Calculated properties

HSE06 ΔSCF predicts that an O atom (bonded to 1 H at 0.98 Å and 2 Ge at 1.89 to 2.04 Å; bonded to the added H; 0.5 Å into the amorphous GeO2 from the interface) at interstitial H (charge +1; 0.1 Å into the amorphous GeO2 from the interface) in a stack of GeO2 film on the Ge(001) substrate (remark: atoms' shifts narrowly missed their lab check; one small model of the interface) has a core-level O 1s binding-energy shift (relative to the same atom without the defect) of 2.46 eV.